Calculated properties

When trigonal C1 Mo1 Nb1 Si1 (space group P3m1, trigonal) (P3m1 order with 14% unlike pairs) is calculated with AM05, the average DOS within approximately ±0.4 eV of the Fermi level is 0.611 states/eV per atom.

When trigonal In8 S1 Se6 W1 (space group P3m1, trigonal) (at 1 GPa) is calculated with r²SCAN+rVV10, the average DOS within approximately ±0.4 eV of the Fermi level is 0.234 states/eV per atom.

We ran DFT (PBEsol) on trigonal Co8 Nb2 Ta1 Ti1 (space group P3m1, trigonal) and found that its average DOS within approximately ±0.4 eV of the Fermi level is 1.437 states/eV per atom, its spin polarisation in the vicinity of the Fermi level is -6.71 % and its largest atomic spin magnetic moment is 0.557 Bohr magnetons.

When rhombohedral Co7 Mo3 Ti3 (space group R3m, rhombohedral) (+1.5% biaxial strain in the (11-20) plane) is calculated with DFT (r2SCAN), the average DOS within approximately ±0.4 eV of the Fermi level is 1.315 states/eV per atom, the strain energy per atom is 7.465 meV/atom and the average in-plane stress (tensile positive) is 6.156 GPa.

We ran DFT (PBE) on monoclinic Ge2 Ni1 Pd1 (space group P2_1/c, monoclinic) (+1.5% biaxial strain in the (001) plane) and found that its average DOS within approximately ±0.4 eV of the Fermi level is 0.352 states/eV per atom, its strain energy per atom is 3.166 meV/atom and its average in-plane stress (tensile positive) is 2.107 GPa.

We ran r²SCAN+rVV10 on tetragonal Cu5 O8 Zn3 (space group P4mm, tetragonal) (remark: doubtful) and found that its average DOS within approximately ±0.4 eV of the Fermi level is 0.329 states/eV per atom and its spin polarisation in the vicinity of the Fermi level is -12.87 %.

We ran DFT (PBEsol) on trigonal Nb2 Se5 Te3 W2 (space group P3m1, trigonal) (+0.5% biaxial strain in the (0001) plane) and found that its average DOS within approximately ±0.4 eV of the Fermi level is 0.416 states/eV per atom.

When trigonal As3 Ga1 In4 N8 (space group P3m1, trigonal) is calculated with DFT (r2SCAN), the average DOS within approximately ±0.4 eV of the Fermi level is 0.109 states/eV per atom.